First-principles data

| crystal | symmetry | case | method | remark | formation energy [eV per atom] | measured |
|---|---|---|---|---|---|---|
| Ir2NiO6 | P42/mnm | - | HSE06 hybrid DFT | doubtful: it includes the strain energy of another functional's geometry | -0.80 | - |
| NbMoSe4 | C2/m | - | rev-vdW-DF2 | - | -0.77 | - |
| GeSeTe | P3m1 | sheet, number of layers: 1 | rMS-RPBEl | doubtful: it includes the strain energy of another functional's geometry | 0.00 | - |
| CoNi5 | P-6m2 | - | PET-OMat-S (machine-learned potential) | - | 0.01 | - |
| CrRuIrGa | F-43m | - | DFT-LDA | not the ground state; doubtful: it includes the strain energy of another functional's geometry | -0.18 | - |
| Hf3SSe2Te3 | R3 | - | BEEF-vdW | - | -1.11 | - |
| Zn6SSe2Te3 | P3m1 | - | MACE-MPA-0 (machine-learned potential) | - | -0.58 | - |
| TaAl6 | I4/mmm | - | HSE06 hybrid DFT | doubtful: it includes the strain energy of another functional's geometry | -0.08 | - |
| WSi2 | Cmcm | - | DFT-LDA | doubtful: it includes the strain energy of another functional's geometry | -0.15 | WSi2 (I4/mmm): formation enthalpy -22.168 kcal/mol, or -0.32043 eV/atom (298 K) |
| ordered AlP0.25As0.75 | P3m1 | - | HSE06 hybrid DFT | - | -0.64 | - |
| V4CrMn | P4/mmm | - | r2SCAN meta-GGA | - | -0.06 | - |
| ordered Ag2Te0.5S2.5 | I4/m | - | PET-OMat-S (machine-learned potential) | - | 0.03 | - |
| Ti4RuAg | P4/mmm | - | r2SCAN meta-GGA | - | -0.31 | - |
| Sc8TaSbS4 | Amm2 | - | PET-MAD-S 1.6 (machine-learned potential) | - | -1.33 | - |
| Ti4Ag5Au | Amm2 | - | DFT (PBEsol) | - | -0.03 | - |
| HfZrSe2Te2 | Pm | - | DFT-LDA | doubtful: it includes the strain energy of another functional's geometry | -1.11 | - |
| hexagonal La2O3 | - | - | r2SCAN meta-GGA | - | -3.76 | formation enthalpy -1790 kJ/mol (298 K) |
| Al2AsSb | R-3m | - | BEEF-vdW | doubtful: it includes the strain energy of another functional's geometry | -0.03 | - |
| CdHg3Mg2O6 | P1 | - | DFT (PBEsol) | - | -1.19 | - |
| Sr3Ir2Ga4 | C2/m | - | DFT (PBEsol) | - | -0.46 | - |
| Mg2PbS3 | P-3m1 | - | PET-OMat-S (machine-learned potential) | - | -1.09 | - |
| CrRh8 | I4/mmm | - | DFT (PBEsol) | - | -0.07 | - |
| Ca4IrRh2PtSi4 | Pm | - | r2SCAN meta-GGA | - | -0.88 | - |
| W2B | I4/mcm | - | SevenNet-0 (machine-learned potential) | - | -0.40 | formation enthalpy -65.3 kJ/mol, or -0.226 eV/atom (tetragonal C16 CuAl2-type, 298 K) |
| LiZrSe2 | P-3m1 | - | DFT (PBEsol) | - | -1.41 | - |
| Nb2RhS6 | C2/m | sheet, number of layers: 1 | r2SCAN+SOC | doubtful: it includes the strain energy of another functional's geometry | -0.96 | - |
| LaGa3Al | I4mm | - | HSE06 hybrid DFT | doubtful: it includes the strain energy of another functional's geometry | -0.52 | - |
| Cd5ZnS5Se | Cm | - | HSE06 hybrid DFT | doubtful: it includes the strain energy of another functional's geometry | -0.80 | - |
| W3Ir | Pm-3n | - | optB88-vdW | - | -0.02 | - |
| Ba3La2Y2O9 | R3 | - | AM05 | doubtful: it includes the strain energy of another functional's geometry | -3.22 | - |
| CoSn8 | P-62m | - | PET-OMat-S (machine-learned potential) | - | 0.00 | - |
| MgCd4Se2Te3 | Cm | - | r2SCAN+rVV10 | doubtful: it includes the strain energy of another functional's geometry | -0.70 | - |